First-principles data

1. As<sub>3</sub>CsMgZn<sub>3</sub> in Pmm2: PET-MAD-S 1.6 (machine-learned potential) lowest optical phonon at the zone centre (negative if imaginary) 47.00 cm⁻¹
2. Al<sub>2</sub>Ga<sub>2</sub>STe<sub>5</sub> in Cm: PBEsol calculated band gap 0.00 eV
3. Al<sub>2</sub>Mn<sub>3</sub>PdZr<sub>2</sub> in P3m1, +0.8% isotropic strain within the (10-10) plane: HSE06 net moment 1.29 μB/atom
4. La3Au2Si4 in C2/m: PBEsol (remark: without LO-TO splitting) top optical phonon 396 cm-1
5. Co<sub>3</sub>GeSi<sub>2</sub>Ti<sub>3</sub> in P-6, +1.5% axial strain in the [0001] direction: TPSS density of states within about 0.2 eV of the Fermi level 0.701 states/eV per atom
6. alpha-titanium, [0001]–[11-20] shear strain: +6.75%: GFN1-xTB (tight binding) energy relative to the unstrained cell 11.64 meV/atom, shear stress 3.017 GPa
7. La2O3 in Pnma, +1% biaxial strain in the (100) plane, other dimensions held: r2SCAN mean electron mass 0.86 m_e
8. Sc2Mo2BC2 in P1: rVV10 calculated band gap 0.00 eV
9. MnW3Co8 in P-4m2: SevenNet-l3i5 (machine-learned potential) volume 11.8 Å³/atom
10. Ag<sub>2</sub>Ba<sub>2</sub>O<sub>2</sub>Te<sub>2</sub>Zn in I4/mmm: r2SCAN+D3(BJ) calculated band gap 0.46 eV
11. Na<sub>2</sub>Se<sub>4</sub>SnZn in I-42m, at 2 gigapascals: LMBJ calculated band gap 2.36 eV
12. AlCdH<sub>5</sub> in Immm: PET-MAD-S 1.6 (machine-learned potential) lowest optical phonon at the zone centre (negative if imaginary) -91.12 cm⁻¹
13. YHgPb in P63mc: r2SCAN energy of formation -0.40 eV/atom
14. AlNi in C2/m, (001) biaxial strain, ε<sub>∥</sub> = +3%, ε<sub>⊥</sub> = 0: r2SCAN density of states within about 0.2 eV of the Fermi level 0.426 states/eV per atom, energy relative to the unstrained cell 24.43 meV/atom, mean in-plane stress, positive in tension 9.809 GPa
15. NiPt<sub>2</sub>Zn in Pmmm, magnetic ordering: ferromagnetic: LAK (remark: doubtful: it includes the strain energy of another functional's geometry) energy of formation -0.39 eV/atom
16. Au2GaSn2 in Cmc21, +1.2% uniaxial strain along [010]: r2SCAN lattice constant a 4.281 Å, lattice constant b 13.18 Å, lattice constant c 8.562 Å, density 9.641 g/cm³, mean distance to the nearest neighbour 2.685 Å, shortest distance from Ga to its first shell of neighbours 2.628 Å
17. OSbSe in I4/mmm: LAK volume 20.1 Å³/atom
18. Ta<sub>3</sub>W in Immm, [100]–[010] shear strain: +3.6%: HSE12s+SOC calculated band gap 0.00 eV
19. Al<sub>3</sub>AsN<sub>2</sub> in I-4m2: LDA volume 13.4 Å³/atom
20. AgBaIn<sub>6</sub> in P4/mmm: r2SCAN density of states within about 0.2 eV of the Fermi level 0.275 states/eV per atom
21. F<sub>6</sub>GaSb in R-3: HSE06 calculated smallest direct gap 5.488 eV
22. BaO<sub>4</sub>PbSn in Cmc2<sub>1</sub>: GW (G0W0 from HSE06) calculated smallest direct gap 4.776 eV
23. Na5AgAs2S8 in Pm, -1.5% uniaxial strain along [010]: PBEsol volume 25.2 Å³/atom
24. As<sub>2</sub>Sn<sub>2</sub>Te<sub>5</sub> in P3m1, P3m1 configuration, 21% heteroatomic pairs: r2SCAN+rVV10 density 6.356 g/cm³, mean distance to the nearest neighbour 2.952 Å, lattice constant a 4.231 Å, lattice constant c 34.56 Å